α-gallium nitride, Re on the Ga site, charge +1, spin 1/2, about Cs symmetry, nucleus: Ga with 4 N at 1.94 to 1.97 Å, 3.34 Å from the atom with the most spin by DD-PBE0 on HSE06 geometries -> ⁶⁹Ga quadrupolar coupling constant C_Q -4.04 MHz, net spin within the atom's Voronoi cell 0.002 electrons
monoclinic gallium oxide, Zn–Al complex (Zn_Ga–Al_Ga), charge +1, spin 1, on the Ga site with 4 O at a mean 1.84 Å and the Ga site with 6 O at a mean 2.00 Å, about C1 symmetry, nucleus: Ga with 4 O at 1.81 to 1.91 Å, 4.82 Å from the atom with the most spin by PBEsol on HSE06 geometries -> ⁶⁹Ga quadrupolar coupling constant C_Q 25.1 MHz, net spin within the atom's Voronoi cell -0.003 electrons